DFT results

TPSS gives O4 Ta1 V1 (Cmmm, No. 65) (spins ferromagnetic) (remark: doubtful: it includes the strain energy of another functional's geometry) an energy of formation of -2.6 eV/atom.

SevenNet-l3i5 (machine-learned potential) predicts that Bi1 Li2 Nb1 S6 (R-3, No. 148) has an energy of formation of -0.6 eV/atom.

GGA-PBEsol predicts that C2 Ge3 Si3 Sn2 (R3m, No. 160) (remark: doubtful: it includes the strain energy of another functional's geometry) has an energy of formation of 0.4 eV/atom.

PBE+U gives Co9 Mn3 O16 (P-4m2, No. 115) an energy of formation of -1.5 eV/atom.